DFT results

[PBEsol (partly with r²SCAN force constants) + T-matrix] C (Fd-3m), Cd on C's site, charge +1, 3 unpaired electrons (remark: not checked against measurements; leaves out scattering by the defect's spin or reorientation; from a small supercell, whose images affect the defect strongly): resonant phonon-scattering frequency = 5.2 THz
[HSE06 (partly with r²SCAN force constants) + T-matrix] c-silicon, Ta(Si), charge state +1, Ta relaxed off-center (remark: not checked against measurements; from a small supercell, whose images affect the defect strongly): resonant phonon-scattering frequency = 2.2 THz
[HSE06 (partly with r²SCAN force constants) + T-matrix] B3 aluminum phosphide, B(Al), electrically neutral (remark: not checked against measurements): resonant phonon-scattering frequency = 6.6 THz
[PBEsol (partly with r²SCAN force constants) + T-matrix] zinc-blende gallium arsenide (F-43m), C(Ga), defect charge of +1 (remark: not checked against measurements; the defect's scattering is probably a little low; a weak resonance can come from the cell's size): resonant phonon-scattering frequency = 3.5 THz